Simulation summary

formula & symmetry & method & remark & result & measured \\
\hline
hexagonal Sr(0001) on hexagonal WB2(0001), fit 2 & - & r2SCAN+rVV10 & - & ideal work of separation 2.77 J m-2; shortest interatomic distance across the interface 2.66 Å; Φ(Sr) − Φ(WB2) -3.45 eV & - \\
cubic BaF2(111)/rhombohedral GeSb2Te4(0001) junction & - & r2SCAN+rVV10 with HSE06 band edges & - & valence-band offset (BaF2 minus GeSb2Te4) -4.41 eV; conduction-band offset (BaF2 minus GeSb2Te4) 4.19 eV & - \\
hexagonal Sm(0001) on cubic ZnS(110) & - & r2SCAN+rVV10 & - & shortest interatomic distance across the interface 2.67 Å; interface dipole Δ -0.950 eV & - \\
anti-bixbyite Mg3P2(110) on cubic CdSe(110) & - & r2SCAN+rVV10 & - & ideal work of separation 1.32 J m-2; shortest interatomic distance across the interface 2.50 Å; interface dipole Δ -0.565 eV & - \\
InSc3B4 & #187 & r²SCAN & - & G-modulus 103 GPa; modulus of elasticity in tension 245 GPa & - \\
Fm-3m Ba2MgWO6(100) on F-43m SiGe(110), fit 2 & - & r2SCAN+rVV10 & - & ideal work of separation 1.20 J m-2; shortest interatomic distance across the interface 1.68 Å; interface dipole Δ -4.08 eV & - \\
bcc Ta(110) deposited on cubic Ge(110) & - & r2SCAN+rVV10 with HSE06 band edges & this method failed a lab check: a barrier's change between two metals on one substrate & n-type Schottky barrier height 0.558 eV; p-type Schottky barrier height 0.113 eV & Ta on Ge: Schottky barrier for electrons 0.552 eV (n-type, sputtered, no nitrogen) \\
fcc Cu(110) deposited on hexagonal AlN(11-20) & - & r2SCAN+rVV10 with HSE06 band edges & this method failed a lab check: a barrier's change between two metals on one substrate & n-type Schottky barrier height 3.01 eV; p-type Schottky barrier height 2.63 eV & - \\
Nb(110) on HfO2(001) (baddeleyite structure) & - & r2SCAN+rVV10 with HSE06 band edges & - & n-type Schottky barrier height 1.40 eV & - \\
cubic GaN(110)/spinel MgSc2S4(110) junction & - & r2SCAN+rVV10 with HSE06 band edges & - & valence-band offset (GaN minus MgSc2S4) -0.122 eV; conduction-band offset (GaN minus MgSc2S4) 0.273 eV & - \\
rhombohedral BaSiF6(10-10)/sillenite Bi12SiO20(100) junction & - & r2SCAN+rVV10 with HSE06 band edges & - & valence-band offset (BaSiF6 minus Bi12SiO20) -3.58 eV; conduction-band offset (BaSiF6 minus Bi12SiO20) 3.37 eV & - \\
Mo0.75W0.25Se2 on MoSSe & - & r2SCAN+rVV10 with HSE06 band edges & this method failed a lab check: barrier for holes & valence-band offset (MoSSe minus Mo0.75W0.25Se2) -0.0718 eV & - \\
ReZrSi & #189 & r²SCAN & - & incompressibility 221 GPa & - \\
Ni3FeSi8 & #221 & r²SCAN & - & volumetric mass density 4.95 g/cm³; energy relative to competing phases -30 meV per atom; E_coh per atom 5.03 eV per atom; density of states at the Fermi level 0.17 per eV per atom & - \\
cubic Ir(110) on orthorhombic AlInN2(100) [wurtzite (11-20)] & - & r2SCAN+rVV10 & - & shortest interatomic distance across the interface 2.08 Å; interface dipole Δ 0.258 eV & - \\
CsCl-type PrCd(100) on cubic CdS(100) & - & r2SCAN+rVV10 & - & shortest interatomic distance across the interface 2.66 Å; interface dipole Δ -1.02 eV & - \\
fcc Ag(111) on tetragonal GeO2(100), fit 3 & - & r2SCAN+rVV10 & - & shortest interatomic distance across the interface 2.41 Å; interface dipole Δ -1.13 eV & - \\
rhombohedral Al2O3(01-12)/HfO2(001) [Pbca] junction & - & r2SCAN+rVV10 with HSE06 band edges & - & valence-band offset (Al2O3 minus HfO2) -0.282 eV; conduction-band offset (Al2O3 minus HfO2) 1.90 eV & - \\
tetragonal PrOI(001) on rock-salt LiF(100) & - & r2SCAN+rVV10 & - & ideal work of separation 0.215 J m-2; shortest interatomic distance across the interface 3.20 Å; interface dipole Δ 0.211 eV & - \\
δ-NbN(100) on tetragonal TiH2(101) & - & r2SCAN+rVV10 & - & ideal work of separation 1.99 J m-2; shortest interatomic distance across the interface 1.94 Å; Φ(NbN) − Φ(TiH2) -0.923 eV & - \\
monolayer Sb2Te3 on RuO2(110) & - & r2SCAN+rVV10 with HSE06 band edges & the sheet didn't stay whole; this method failed a lab check: a barrier's change between two contacts, against spectra & n-type Schottky barrier height 0.282 eV; p-type Schottky barrier height 0.452 eV & - \\
cubic NaCl(100) on tetragonal TeO2(100) & - & r2SCAN+rVV10 & - & ideal work of separation 0.249 J m-2; shortest interatomic distance across the interface 2.36 Å; interface dipole Δ 0.522 eV & - \\
scheelite CaWO4(001) on CdSb-type ZnAs(100) & - & r2SCAN+rVV10 & - & ideal work of separation 0.480 J m-2; shortest interatomic distance across the interface 2.11 Å; interface dipole Δ -0.401 eV & - \\
Pb(111)–GaSe monolayer interface & - & r2SCAN+rVV10 with HSE06 band edges & this method failed a lab check: a barrier's change between two contacts, against spectra & n-type Schottky barrier height 0.590 eV; p-type Schottky barrier height 2.40 eV & - \\
hexagonal TaS2(0001) on hexagonal MoN(11-20) & - & r2SCAN+rVV10 & - & ideal work of separation 1.75 J m-2; shortest interatomic distance across the interface 2.40 Å; Φ(TaS2) − Φ(MoN) 1.98 eV & - \\
cubic TbHg(110) deposited on cubic ZnS(110) & - & r2SCAN+rVV10 with HSE06 band edges & this method failed a lab check: a barrier's change between two metals on one substrate; 4f levels left out & n-type Schottky barrier height 0.964 eV; p-type Schottky barrier height 2.44 eV & - \\
F-43m AlSb(110) on P63/mmc MoTe2(0001) & - & r2SCAN+rVV10 with HSE06 band edges & - & valence-band offset (AlSb minus MoTe2) 0.0102 eV; conduction-band offset (AlSb minus MoTe2) 0.356 eV & - \\
cubic CaO(100)/orthorhombic CsS(011) junction & - & r2SCAN+rVV10 with HSE06 band edges & - & valence-band offset (CaO minus CsS) -1.45 eV; conduction-band offset (CaO minus CsS) 1.16 eV & - \\
Hg0.6875Cd0.3125Te/Hg0.375Cd0.625S0.3125Te0.6875 on CdTe(001) & - & HSE06 + spin-orbit coupling & - & conduction-band offset (Hg0.375Cd0.625S0.3125Te0.6875 minus Hg0.6875Cd0.3125Te) 0.155 eV; valence-band offset (Hg0.6875Cd0.3125Te minus Hg0.375Cd0.625S0.3125Te0.6875) 0.212 eV; theoretical band gap E_g of Hg0.6875Cd0.3125Te 0.105 eV; theoretical band gap E_g of Hg0.375Cd0.625S0.3125Te0.6875 0.472 eV & - \\
NiAl(110) deposited on BaO(001) (rock salt type) & - & r2SCAN+rVV10 with HSE06 band edges & - & n-type Schottky barrier height 0.380 eV & - \\
Ga2ZnIr3 & #123 & PBEsol & - & incompressibility 246 GPa & - \\
Cd3Sr5Sb3F7 & #129 & HSE06 & - & theoretical smallest direct band-gap energy E_g,dir 1.67 eV; theoretical E_g^SOC 1.45 eV & - \\